DFT results

Calculations on Ca₂Eu₂As₂O in #139 (SL with (m, n) = (1, 1)) with GGA-PBEsol yield a theoretical band gap of 0.00 eV.

With HSEsol, we obtain for YSeS in #47 (SL with (m, n) = (1, 1)) a lowest photon energy hν with α ≥ 10 μm⁻¹ of 3.619 eV, an optical reflectivity at a wavelength of 589 nm of 21.97 %, a refractive index n (λ = 589 nm) of 2.764, an extinction coefficient at 589 nm of 0.038, a refractive index n (λ = 193 nm) of 2.458 and an extinction coefficient at 193 nm of 1.891.

With r2SCAN+SOC, we obtain for PbGe₅ in #11 (remark: doubtful: it includes the strain energy of another functional's geometry) an E_form of 0.14 eV per atom.

When PdAl (phase not stated) is measured, the formation enthalpy is -180 kJ/mol, or -0.95 eV/atom. With HSE, we obtain for B2 PdAl in #221 an E_form of -1.05 eV per atom.

With rSCAN, we obtain for HfNbSi₂C₄ in #6 (SL with (m, n) = (1, 1)) an average DOS within approximately ±0.4 eV of the Fermi level of 0.270 states/eV per atom.

With r²SCAN, we obtain for V3Mo3RhGa in R3 (1 + 1 superlattice) an average DOS within approximately ±0.4 eV of the Fermi level of 1.050 states/eV per atom.

Calculations on Ni₃HgAl₂ in #123 with GGA-PBEsol yield a volume of 12.8 A^3/atom.

Calculations on Pt₂B in #123 with r²SCAN yield an average DOS within approximately ±0.4 eV of the Fermi level of 0.267 states/eV per atom.

Calculations on Cu₆InSn in #187 (SL with (m, n) = (1, 1)) with SevenNet-0 (machine-learned potential) yield an E_form of 0.00 eV per atom.

With LDA, we obtain for Ba2CrWNi2As4 in C222 (1 + 1 superlattice) a net magnetization of 0.33 Bohr magnetons per atom.

With rev-vdW-DF2, we obtain for BaCa₂Zn₂CdIn in #160 (SL with (m, n) = (1, 1)) an average DOS within approximately ±0.4 eV of the Fermi level of 0.655 states/eV per atom.

With r²SCAN, we obtain for LuNi2Sb in P63/mmc a D_calc of 10.29 g/cm³, an average nearest-neighbor distance of 2.626 Å, a lattice constant a of 4.241 Å, a unit-cell parameter c of 8.580 Å and an average nearest-neighbor distance around Lu (CN = 14) of 3.016 Å.

Calculations on ScTiAu₂ in #25 (SL with (m, n) = (3, 3)) with SevenNet-l3i5 (machine-learned potential) yield a G_Hill of 21.84 GPa, a Young's modulus (Voigt–Reuss–Hill average) of 61.50 GPa, a VRH Poisson's ratio of 0.408, a vL (polycrystal) of 3.606 km/s, a transverse acoustic velocity vT in polycrystalline form of 1.421 km/s and an elastic-constant Debye temperature TD of 180.7 K.

With HSE, we obtain for V₃Cr₃Sn₂ in #155 (SL with (m, n) = (1, 1)) a theoretical band gap of 0.00 eV.

Calculations on TaCoIr in #51 (SL with (m, n) = (2, 2)) with PET-OMat-S (machine-learned potential) yield a volume of 14.2 A^3/atom.

Calculations on CaMgPN₃ in #8 (SL with (m, n) = (1, 1)) with r2SCAN+rVV10 (remark: doubtful: it includes the strain energy of another functional's geometry) yield an E_form of -1.20 eV per atom.